Compound, Space group, System, Method, Remark, Result
cubic Ni1 O4 Sr2(210), "Fd3̄m, no. 227", "Ni-terminated, with O beneath and, on the other side, O-terminated, with Sr₂O₂ beneath", r2SCAN, -, mean tensile surface stress averaged over directions -0.8 N/m
Gd₁.₅Bi₀.₅Sn₂O₇, "Fd3̄m, no. 227", configurationally random alloy, r2SCAN, "The cell didn't keep the structure that is given, since the atoms of one kind of site moved 0.09 Å together, so its values are those of a distorted form", mixing energy -2.3 meV/atom; interaction parameter -0.068 eV per shared site; net spin moment 0.00 μB/atom; density 7.87 g/cm³; volume above Vegard's law 0.2 %